Calculated properties

1. HfO2 (Pca21), interstitial Li: HSE06 (remark: this charge state isn't settled) nearest-neighbour Li–O distance, charge state -1 1.80 Å
2. Y_Hf–V_O pair at the 180° (010) DW in polar o-phase HfO2 (Pca2_1), with the tetragonal pattern reversed and the polar layers in register, which is locally Pbca, charge +1, defect at (0, 0, 0) and (0.25, -0.25, 0.25) of the non-polar parent's cell, 3-fold O site, one defect per 53 Å² of wall: r²SCAN+rVV10 (remark: not checked against measurements; uncorrected for its images' field, which can attract the wall) defect binding energy at the domain wall, where positive values favor binding -0.031 eV, absolute value of the defect energy difference between the two domains 0.236 eV
3. amorphous In-Ga-Zn-O (In:Ga:Zn = 2:2:1), Zn atom (bonded to 4 O at 1.89 to 2.08 Å), defect-free, quenched sample 2: HSE06 on r²SCAN geometries (remark: such values missed their lab check; a learned potential made the glass) zinc-67 quadrupolar coupling C_Q 23.6 MHz
4. bare RuAl(110) surface, surface Ru atom (bonded to H, 6 Al and 4 Ru, and to C of the adsorbate; 0.1 Å above the adsorbate-free surface's top heavy atom) beside intact adsorbed C2H4, coverage 1.00 per nm²: PBEsol ΔSCF on r²SCAN+rVV10 geometries (remark: its lab check passed, but had no case like this; its calibration, in a metal, may not carry over) BE(Ru 3d5/2) relative to the Fermi edge with single-line experimental calibration 278.72 eV
5. Pca2₁ Hf0.5Zr0.5O2 with 3.12% Zn on cation sites, compensated by vacancies on 1.56% of O sites, stress-free, one quasi-random Zr16Hf15ZnO63 cell, uniform polarization reversal with oxygen crossing the cation planes, through Pbcm: r²SCAN+rVV10 (remark: this method missed its lab check; real films switch at far lower fields) intrinsic coercive field from the maximum slope of the switching path, forward 15.3 MV/cm, intrinsic coercive field from the maximum slope of the switching path, backward 15.3 MV/cm
6. N dangling bond with three Ga back bonds close to the interface of Al2O3 on (0001) GaN, 1.2 Å into the GaN from interface 2, the N face, (000-1), of GaN against Al2O3: TASK (remark: one site in one model; the same calculation in HSE06 failed its lab check on Si and SiC) ε(0/-1) − E_VBM, GaN 0.70 eV
7. amorphous Al2O3 with 7.2 OH per nm², reaction RuCp2 → Ru(C5H5)* + C5H5* (RuCp2 = bis(cyclopentadienyl)ruthenium), 1.11 nm² cell, gas at 10 Pa: transition-state theory on r²SCAN+rVV10 (remark: this method missed its lab check on sticking probabilities; a higher saddle may lie on the way; one patch of a glass that a learned potential made; the saddle covers only part of the step; the saddle may be that of another motion; the slab has a lower form; with estimated vibrations) log10 of the first-order pre-exponential factor for reaction of the adsorbed species in s⁻¹ at 250 °C 11.8, log10 k_fwd (k_fwd in s⁻¹, adsorbed reactant) at 250 °C -20.1
8. aqueous reaction H3PO4 + Hf(OH)3(NHHf(OH)3) → P(O)(OH)2(OHf(OH)3) + Hf(OH)3(NH2), undissociated molecules at 1 mol/L in pure water, no explicit solvent: DLPNO-CCSD(T)/CBS//B3LYP-D4 plus ωB97M-V/SMD solvation (remark: checked against only a few measurements) Gibbs free energy change for the reaction at 25 °C -93.7 kJ/mol
9. yttrium-doped Hf0.5Zr0.5O2, antipolar orthorhombic phase (Pbca), 6.25% of cation sites doped, 1.56% of oxygen sites vacant as compensation, clamped to the polar phase's (111) plane at +3% biaxial strain, in its own lowest orientation, one quasi-random Hf15Zr15Y2O63 cell: r²SCAN+rVV10 (remark: not checked against measurements) shortest edge length of the pseudo-cubic unit cell 5.106 Å, intermediate axis length of the pseudocubic unit cell 5.152 Å, longest edge of the pseudocubic cell 5.304 Å
10. amorphous Ga-Zn-O with Ga:Zn = 5:1, nearest metal to an H on metal at an O vacancy holding one H (charge +1): r²SCAN ΔSCF (remark: not checked against measurements; a learned potential made the glass; without the cell's charged background, about 0.2 eV higher per unit of positive charge; some sites include a lasting rearrangement of the glass) avg. ΔBE(Ga 2p) (6 Ga sites, vs. mean Ga BE of the defect-free film) 0.09 eV, Ga 2p binding energy minus its mean value in the defect-free film (minimum over 6 Ga sites) -0.13 eV, highest Ga 2p core-level shift among 6 Ga sites, relative to the mean Ga 2p binding energy of the defect-free film 0.29 eV
11. amorphous SiO2 with 4.1 OH per nm², etch step (*O)2Si(OH)2 + HF(g) → (*O)SiF(OH)2 + *OH (HF breaking the Si-O back bond), at a site where one Si atom starts bonded to O at 1.60, O at 1.63, O at 1.64, O at 1.64 Å, 1.45 nm² cell: ωB97M-V//r²SCAN+rVV10 with a CCSD(T) cluster correction (remark: r2SCAN+rVV10 missed its lab check on barriers; one patch of a glass that a learned potential made; one site of one small amorphous model; the surface is metastable, as it has a lower form) intrinsic activation energy (relative to the adsorbed reactant) 1.20 eV, saddle-point energy relative to the separated reactants 0.59 eV
12. an O vacancy near the interface of amorphous Al2O3 on amorphous SiO2, 1.2 Å into the amorphous Al2O3 from interface 2, at a site bonded to 2 Al: HISS (remark: one site in one model; a metastable level in HSE06; includes a wider rearrangement of the stack; not converged with the cell's size; a lower structure may be missing; the same calculation in HSE06 missed its lab check) E(+2/+1) − EV, with EV of amorphous Al2O3 3.78 eV
13. wurtzite-type CoO(0001) surface with a bridging OH coverage of 5.7 nm⁻² (model of the native oxide of Co), reaction [C4H9S]* + MoCl5 → Cl* + [C4H9S]MoCl4 at a full inhibitor layer of butanethiol (bound by BuSH + OH* → C4H9S* + H2O; 5.7 per nm²), 1.40 nm² cell: optB88-vdW//r²SCAN+rVV10 (remark: not checked against measurements; a higher saddle may lie on the way; from a constrained structure, not a true saddle; its electronic state is in doubt; this method nearly closes the oxide's gap) ΔE‡ relative to the separated reactants 1.34 eV, Ea from the adsorbed state 2.24 eV
14. (Mg, Zr)-codoped w-GaN with Mg on 12.5% and Zr on 12.5% of cation sites, stress-free, one quasi-random Ga36Mg6Zr6N48 cell, single domain: PBEsol (remark: not checked against measurements) C11 284 GPa, C12 129 GPa, C13 107 GPa, C33 250 GPa, C44 76 GPa
15. Hf substituting for one Ti atom at a depth of 1.0 Å in Si-terminated C54 TiSi2(111), axes a < b < c: BEEF-vdW on rescaled rev-vdW-DF2 geometries (remark: the same calculation in rev-vdW-DF2 missed its lab check on pure metals; the clean surface is partly reconstructed) E_sub (Hf replacing Ti, solid Hf and Ti as references) 0.29 eV, E_segr from a like site at 4.7 Å depth to this site (negative if exothermic) -0.10 eV
16. a-InGaZnO4 (low density, 5.24 g/cc), O atom (bonded to 1 In, 2 Ga and 1 Zn; 2.98 Å from the defect) at an O vacancy (charge 0; the missing O was bonded to 1 In, 1 Ga and 1 Zn; nearest metals Ga at 1.5 Å, In at 1.9 Å, Zn at 3.0 Å, Zn at 3.4 Å and Zn at 3.7 Å): r2SCAN (remark: such values missed their lab check; a learned potential made the glass) NQCC C_Q for ¹⁷O 3.42 MHz, asymmetry parameter of the nuclear quadrupole interaction 0.81
17. La+Ta co-substituted Hf0.5Zr0.5O2 with the tetragonal P42/nmc structure (cation-site fractions: 3.12% La, 3.12% Ta), stress-free, one quasi-random Hf15Zr15LaTaO64 cell: r²SCAN+rVV10 Q_Bader(La), mean 2.15 e, Q_Bader(Hf), mean 2.74 e, Q_Bader(Zr), mean 2.70 e, Q_Bader(Ta), mean 3.01 e, Q_Bader(O), mean -1.35 e
18. clean Mo(110) surface, surface Mo atom (bonded to 10 Mo, and to F of the adsorbate; level with the adsorbate-free surface's top heavy atom; one of 9 alike) beside reacted MoF6 (split into F4Mo (on Mo) and 2 × F (on Mo)), coverage 0.89 per nm²: PBEsol ΔSCF on r²SCAN+rVV10 geometries (remark: its lab check passed, but had no case like this; other products may be lower) BE(Mo 3d5/2) relative to the Fermi edge with single-line experimental calibration 227.78 eV, Mo 3d5/2 relative binding energy (substrate line set to zero) -0.11 eV
19. the gas-phase ion-pair formation e⁻ + Co(CO)(NO)(CNMe) → Co(NO)(CNMe)⁻ + CO⁺ + e⁻, CNMe: methyl isocyanide: r²SCAN-D4//ωB97X-D3(BJ) (remark: not checked against measurements) Eth (thermochemical, 0 K) 14.66 eV
20. hexagonal Ru (#194), freestanding 0.7-nm-thick (10-10)-oriented thin film, 6 atomic layers, both faces Ru-terminated and cut 0.78 Å above the next layer, with 8.7 Cl atoms/nm² adsorbed in an ordered layer on the top face: RPBE on rescaled r²SCAN geometries (remark: not checked against measurements; the adsorbed atoms are so close that they probably repel and overlap) [E(slab + n Cl) − E(slab) − (n/2) E(Cl2)]/n without ZPE -1.26 eV
21. wurtzite AlN (P63mc), Mo on Al's site, in its lowest form at each charge: r2SCAN (remark: the spin is unsure; not checked against measurements) lowest principal value of the force dipole tensor at defect charge q = 0 (positive when it dilates the crystal) 2.5 eV, median of the three elastic dipole tensor eigenvalues for the defect with charge 0 (positive when the crystal tends to expand) 9.3 eV, elastic dipole tensor, max. principal value (q = 0, > 0 for expansion) 11.3 eV
22. cubic AlNi (#221), nickel self-interstitial (Ni_i): r²SCAN + defect scattering theory (remark: not checked against measurements; a host atom left its site as it relaxed) residual resistivity per atomic percent in the dilute limit 10.0 μΩ cm per at.%
23. clean Co(0001) surface, reaction MoCp2H2 → MoH(C5H5)2* + H* (MoCp2H2 = bis(cyclopentadienyl)dihydridomolybdenum), 0.84 nm² cell: r²SCAN+rVV10 dTS(Mo–H) of the bond cleaved in the reaction 2.34 Å, lower bound on the magnitude of the imaginary vibrational frequency at the transition state 299 cm^-1, ZPE correction to ETS (reference: separated reactants) -0.24 eV
24. (Zn, Nb) co-doped layered hexagonal GaN with 4.17% Zn and 2.08% Nb on the cation sites, layers held flat, stress-free, one quasi-random Ga45Zn2NbN48 cell: PBEsol (remark: not checked against measurements) ΔE relative to wurtzite 420.4 meV per formula unit
25. rutile SnO2 (P42/mnm), interstitial Pd: HSE06 (remark: a lower state may be missing; this method missed its lab check on levels) zero-phonon energy for electron capture at a centre of charge +3 1.67 eV, Franck–Condon relaxation energy on electron trapping by the +3 charge state 1.28 eV, average phonon energy for electron capture in charge state +3 59 meV, Huang–Rhys factor (lower bound) for electron capture in the +3 charge state 21.6, classical nonradiative multiphonon (NMP) barrier for electron capture in charge state +3 0.03 eV
26. non-crystalline TiO2 with 4.1 surface OH groups per square nanometer, reaction O-[C3H9Si]* + HfCl4 → O-HfCl3* + [C3H9Si]Cl at a full inhibitor layer of (dimethylamino)trimethylsilane (bound by SiMe3(NMe2) + H* → SiC3H9* + C2H7N; 3.4 per nm²), 1.46 nm² cell, gas at 10 Pa: transition-state theory on HSE06-D3(BJ)//r²SCAN+rVV10 (remark: not checked against measurements; from a constrained structure, not a true saddle; includes a rearrangement of the surface; one patch of a glass that a learned potential made; the top may be a constrained point on the way into the layer; with estimated vibrations) common logarithm of the rate coefficient for the reverse process (per second) at 250 °C 1.5
27. gaseous WF5Cl, name: chloropentafluorotungsten: ωB97M-V//ωB97X-D3(BJ) W 5d character of the added electron's orbital in the geometry-optimised anion 64 %, F 2p character of the added electron's orbital in the geometry-optimised anion 21 %, Cl 3p character of the added electron's orbital in the geometry-optimised anion 9 %, fraction of the relaxed anion's excess-electron orbital outside the occupied free-atom shells 6 %, r_rms (added-electron orbital, anion at its optimized geometry) 1.5 Å
28. WOF2 on Si-terminated tetragonal WSi2(112): optB88-vdW//rev-vdW-DF2 (remark: the same calculation in rev-vdW-DF2 missed its lab check; some starts fell apart, so it may be short-lived) adsorption energy, with more negative values meaning stronger binding -3.40 eV, formation energy w.r.t. W(s) + HF(g) + H2O(g) + H2(g) -2.27 eV
29. gas-phase dissociation MgH(NHMe) → MgH + NHMe: r²SCAN-D4//ωB97X-D3(BJ) (remark: not checked against measurements) dissociation energy at 0 K 2.92 eV
30. Pt cluster of 4 atoms on the Si(111) surface, each top Si site bearing a single CH3, lowest form found, unreacted with the surface: rev-vdW-DF2 (remark: the same calculation in r2SCAN+rVV10 missed its lab check; may include a change of the surface itself; includes a reaction with the surface; rests on an intact structure that is metastable against reacting with the surface) energy to remove one atom from the cluster as an isolated adatom -1.02 eV
31. 2H-MoS2, hydrogen in an interstitial position (H_i): r²SCAN+rVV10 nearest-neighbour H–S distance, charge state 0 1.40 Å
32. the gas-phase reaction Si(iBu)(NMe2)3 → SiH(NMe2)3 + Me2C=CH2: transition-state theory on CCSD(T)//PBE0-D3(BJ) (remark: not checked against measurements) log10 k∞ (s⁻¹) at 200 °C -22.5, log10 k∞ (s⁻¹) at 300 °C -16.3, log10 k∞ (s⁻¹) at 400 °C -11.9